DFT results

HSE06 on r²SCAN+rVV10 geometries run on 180°-twisted ZrSe₂ bilayer with AbC AcB stacking, εxx = εyy = +4%, atomic planes listed from the bottom, A/B/C for anions and a/b/c for cations (remark: not checked against measurements) finished: mean electrostatic potential at the upper layer's atoms minus the lower's = 16.1 mV
HSE06 on r²SCAN+rVV10 geometries run on 180°-twisted PtS₂ bilayer with AbC AcB stacking, at 8 GPa vertical pressure, sites listed from the bottom up, capitals for anions (remark: not checked against measurements) finished: mean electrostatic potential at the upper layer's atoms minus the lower's = 188.2 mV
HSE06 on r²SCAN+rVV10 geometries run on MoSi₂N₄/MoSi₂N₄ bilayer at 0° twist in AbBcBbA BcCaCcB registry, stacking notation starts at the bottom, capitals mark anions (remark: not checked against measurements) finished: mean electrostatic potential at the upper layer's atoms minus the lower's = 122.4 mV
HSE06 on r²SCAN+rVV10 geometries run on 180°-twisted HfSe₂ bilayer with AbC AcB stacking, εxx = εyy = +2%, atomic planes listed from the bottom, A/B/C for anions and a/b/c for cations (remark: not checked against measurements) finished: mean electrostatic potential at the upper layer's atoms minus the lower's = 31.3 mV
HSE06 on r²SCAN+rVV10 geometries run on 180°-twisted HfS₂ bilayer with AbC AcB stacking, εxx = εyy = +2%, atomic planes listed from the bottom, A/B/C for anions and a/b/c for cations (remark: not checked against measurements) finished: mean electrostatic potential at the upper layer's atoms minus the lower's = 3.7 mV
rev-vdW-DF2 with spin-orbit coupling run on parallel bilayer InSe with AbbA BccB stacking, at 2 GPa vertical pressure, sites listed from the bottom up, capitals for anions (remark: not checked against measurements) finished: mean electrostatic potential at the upper layer's atoms minus the lower's = -14.5 mV
HSE06 on r²SCAN+rVV10 geometries run on a parallel bilayer of BN in Ab Bc stacking, at -2% biaxial strain, sites lettered from the bottom, anions in capitals (remark: not checked against measurements) finished: mean electrostatic potential at the upper layer's atoms minus the lower's = 96.5 mV
HSE06 on r²SCAN+rVV10 geometries run on 2L α-In₂Se₃ (AcBbA/BcCaB, tetrahedral sides inward), at 1 GPa vertical pressure, sites listed from the bottom up, capitals for anions (remark: not checked against measurements; a layer's own planes slip at some shifts, so it may keep its form only by symmetry) finished: mean electrostatic potential at the upper layer's atoms minus the lower's = -0.4 mV
HSE06 on r²SCAN+rVV10 geometries run on 180°-twisted SnS₂ bilayer with AbC AcB stacking, at 2 GPa vertical pressure, sites listed from the bottom up, capitals for anions (remark: not checked against measurements) finished: mean electrostatic potential at the upper layer's atoms minus the lower's = 18.4 mV
rev-vdW-DF2 with spin-orbit coupling run on an antiparallel bilayer of PtSe2 in AbC AcB stacking, under a vertical pressure of 8 GPa, sites lettered from the bottom, anions in capitals (remark: not checked against measurements) finished: mean electrostatic potential at the upper layer's atoms minus the lower's = 125.0 mV
rev-vdW-DF2 with spin-orbit coupling run on a parallel bilayer of GaS in AbbA BccB stacking, sites lettered from the bottom, anions in capitals (remark: not checked against measurements) finished: mean electrostatic potential at the upper layer's atoms minus the lower's = -16.5 mV